Calculated properties

Task: estimate the r²SCAN+rVV10 result for trigonal Au$_2$CrO$_2$ [P-3m1].
Answer: V/N 12.9 A^3/atom

Q: What does LDA give for SbBiTeSe2 [Cm] (remark: doubtful: it includes the strain energy of another functional's geometry)?
A: The formation energy is -0.22 eV per atom.

Task: estimate the r²SCAN result for cubic CrCu$_3$ [Pm-3m].
Answer: crystal density 8.049 g/cc, average nearest-neighbor distance ⟨d$_{NN}$⟩ 2.606 Å, lattice parameter along the a axis 3.685 Å and mean bond length between the Cu site and its 12 nearest neighbours 2.606 Å

Q: What does PBEsol give for TiRu2IrAl2 [Cmmm]?
A: The formation energy is -0.83 eV per atom.